| compound | system | theory | remark | result |
|---|---|---|---|---|
| bare amorphous InGaZnO4 | recoil ejection of O from the surface, kick along the outward normal to the O atom, which has 1 O-In and 1 O-Ga bonds to the surface and is outermost, 1.16 nm² cell at 0 K, one trajectory after a recoil of 6.035 eV | r2SCAN molecular dynamics | a learned potential made the glass | oxygen height increase Δh at 6.61 fs 0.53 Å; oxygen height increase Δh at 15.31 fs 1.05 Å; oxygen height increase Δh at 27.83 fs 1.57 Å; oxygen height increase Δh at 44.16 fs 2.07 Å; oxygen height increase Δh at 62.16 fs 2.52 Å |
| initially bare TiN(100), then modified (N replaced by 2 O: 5.6 per nm²) | recoil ejection of O from the surface, kick along the outward normal to the O atom, which has 2 O-Ti bonds to the surface and lies 0.02 Å below the highest atom, 0.71 nm² cell at 0 K, one trajectory after a recoil of 11.93 eV | r2SCAN molecular dynamics | - | oxygen height increase Δh at 43.87 fs 3.55 Å; oxygen height increase Δh at 53.8 fs 4.06 Å; oxygen height increase Δh at 64.36 fs 4.55 Å |